Simulation summary

| Crystal | Symmetry | Functional | Average volume per atom [Å³/atom] |
|---|---|---|---|
| orthorhombic Zr$_2$N$_2$ClI | Pmm2 | rev-vdW-DF2 | 22 |